Computed values

Ga2CrMoO6 (C2/c), at 300 K / r²SCAN+U / frequency below which heat is carried in 100 nm grains (50%): 99 cm-1 / frequency below which heat is carried in 100 nm grains (90%): 237 cm-1
BiCuO2 (C2/m) / r²SCAN / highest polar longitudinal frequency: 706 cm-1
rhombohedral YLaBa3S6 (No. 167), at 300 K / r²SCAN+rVV10 / lattice thermal conductivity within one 100 nm grain (a): 1.0 W/(m K) / lattice thermal conductivity within one 100 nm grain (b): 1.0 W/(m K) / lattice thermal conductivity within one 100 nm grain (c): 1.7 W/(m K)
orthorhombic NaSi2O4(OH)·H2O (No. 43) / r²SCAN / largest shear thickness coupling k2: 0.5 % / largest clamped film e31f: 0.12 C/m² / largest harvesting figure: 0.34 GPa
behierite (tantalum borate) / r²SCAN / static dielectric constant: 14
Rb2LiDyBr6 (Fm-3m), holes / r²SCAN + SOC / Seebeck coefficient at 300 K (doping 1e+18 per cm³): 640 μV/K / Seebeck coefficient at 300 K (doping 1e+19 per cm³): 443 μV/K / Seebeck coefficient at 300 K (doping 1e+20 per cm³): 256 μV/K / Seebeck coefficient at 300 K (doping 1e+21 per cm³): 105 μV/K
cubic UFeBa2O6 (No. 225) / r²SCAN+U / net magnetic moment: 0.6 μB/atom
Ba2Se3S (P1) / r²SCAN and r²SCAN+rVV10 / electronic permittivity: 6.08 / ionic permittivity: 4.39 / refractive index: 2.47 / birefringence: 0.880 / reflectance below the gap: 0.179 / electronic polarisability: 28.9 Å³ per formula unit
CrSbO4 (Cmmm) / r²SCAN+U / rms displacement at 298 K (O, a): 0.072 Å / rms displacement at 298 K (O, b): 0.075 Å / rms displacement at 298 K (O, c): 0.059 Å
orthorhombic InLaOSe2 (No. 39) / r²SCAN / volume: 23 Å³/atom
Al4C2SeS (I-4), holes / HSE06 + SOC / Seebeck coefficient at 300 K (doping 1e+18 per cm³): 577 μV/K / Seebeck coefficient at 300 K (doping 1e+19 per cm³): 383 μV/K / Seebeck coefficient at 300 K (doping 1e+20 per cm³): 210 μV/K / Seebeck coefficient at 300 K (doping 1e+21 per cm³): 90 μV/K
RbNaTiO3 (C2/c), at 600 K / r²SCAN / lattice thermal conductivity within one 100 nm grain (a): 1.6 W/(m K) / lattice thermal conductivity within one 100 nm grain (b): 1.3 W/(m K) / lattice thermal conductivity within one 100 nm grain (c): 3.6 W/(m K)
ErMoO4F (P21/c), at 600 K / r²SCAN / frequency below which heat is carried in 100 nm grains (50%): 56 cm-1 / frequency below which heat is carried in 100 nm grains (90%): 770 cm-1
Pd(SO4)2 (C2/m) / r²SCAN+rVV10 / isochoric specific heat at 298 K: 0.578 J/(g K)
LiBaH3 (Pm-3m) / r²SCAN / mean on site force constant (Li): 52 N/m / mean on site force constant (Ba): 84 N/m / mean on site force constant (H): 38 N/m
monoclinic TiGeTe6 (No. 12), hole-type charge carriers / r²SCAN + SOC (remark: The undoped crystal's own electrons and holes change the coefficient by 10 μV/K or more up to 10¹⁹ per cm³ at 600 K and up to 10²⁰ at 900 K, and the second set's often at heavier doping and lower temperature too. Those values, of which some even have their sign reversed, hang on the gap, and on giving electrons and holes the same relaxation time. r2SCAN usually makes a gap too narrow. HSE06 gives these bands a gap of 0.48 eV) / highest power factor over relaxation time (300 K): 14 ×10¹⁰ W/(m K² s) / highest power factor over relaxation time (600 K): 22 ×10¹⁰ W/(m K² s) / highest power factor over relaxation time (900 K): 23 ×10¹⁰ W/(m K² s)
tetragonal AlNbIr2 (No. 123) / PBEsol + SOC / electron phonon coupling lambda: 0.46 / three lowest branches share of lambda: 50 % / superconducting temperature: 0.80 K / superconducting temperature anisotropic: 1.4 K / superconducting temperature by McMillan's formula: 0.90 K / superconducting temperature by Allen and Dynes formula: 0.91 K
orthorhombic neptunium / r²SCAN / plasma energy (a): 2.4 eV / plasma energy (b): 2.6 eV / plasma energy (c): 2.6 eV
rhombohedral gallium telluride (No. 160) / r²SCAN and r²SCAN+rVV10 / highest polar longitudinal frequency: 287 cm-1
cubic ordered Ga0.25Al0.75P (No. 215) / r²SCAN (remark: signs depend on the cell's orientation) / piezoelectric stress coefficient (e14): -0.03 C/m²
hexagonal Sc3Si5 (No. 189) / r²SCAN / superconducting gap: 0.31 meV / gap spread: 55 % / London penetration depth: 70 nm / coherence length: 190 nm / Sommerfeld coefficient with phonon enhancement: 12 mJ/(K² mol of formula units) / states of both spins at Fermi level: 0.43 per eV per atom
YBO3 (P-1), at 600 K / r²SCAN / cubic forces at classical thermal displacements percent of harmonic: 18 / four phonon percent of heat carrying phonons scattering: 16 / tunnelling percent of conductivity: 32
rhombohedral Ni2SrTeO6 (No. 146) / r²SCAN+U / rms displacement at 298 K (Sr, c): 0.092 Å / rms displacement at 298 K (Sr, perpendicular to c): 0.081 Å / rms displacement at 298 K (Ni, c): 0.076 Å / rms displacement at 298 K (Ni, perpendicular to c): 0.071 Å / rms displacement at 298 K (Te, c): 0.059 Å / rms displacement at 298 K (Te, perpendicular to c): 0.057 Å
SrCa4Se5 (C2/m), electrons / r²SCAN + SOC / Seebeck coefficient at 600 K (doping 1e+18 per cm³): -585 μV/K / Seebeck coefficient at 600 K (doping 1e+19 per cm³): -388 μV/K / Seebeck coefficient at 600 K (doping 1e+20 per cm³): -199 μV/K / Seebeck coefficient at 600 K (doping 1e+21 per cm³): -59 μV/K